Calculated properties

| crystal | space group | case | theory | remark | binding energy to the dislocation (positive = attractive) at a Fermi level 0.76 eV above the VBM [eV] | binding energy to the dislocation (positive = attractive) at a Fermi level 2.61 eV above the VBM [eV] |
|---|---|---|---|---|---|---|
| SiC | P6₃mc, no. 186 | interstitial Si at the core of the basal 90° Shockley partial dislocation with Si core atoms, 4H polytype, Burgers vector 1/3⟨1-100⟩, line along ⟨11-20⟩, glide plane (0001), core structure: glide set, with the single-period reconstruction, one defect per 12.3 Å of line | HSE06 on r2SCAN geometries | the same calculation in r2SCAN missed its lab check in Si; may include the metastable core's own relaxation | 3.49 | 6.00 |